DFT results

Calculations on an O atom (neighbours Ga at 1.82 Å (which has 4 O), Zn at 1.95 Å (4 O), In at 2.02 Å (6 O), In at 2.61 Å (6 O); 3.82 Å from the defect) at an O vacancy (charge +2; the missing O was bonded to 1 In, 1 Ga and 1 Zn; nearest metals Zn at 2.3 Å, In at 3.3 Å, Ga at 3.3 Å and In at 3.6 Å) in a-InGaZnO4 at a low density of 4.75 g/cm³ with LAK ΔSCF on r2SCAN geometries (remark: not checked against measurements; a learned potential made the glass; without the cell's charged background, about 0.2 eV higher per unit of positive charge) yield a ΔEB(O 1s) with respect to the pristine-film O average of 0.07 eV.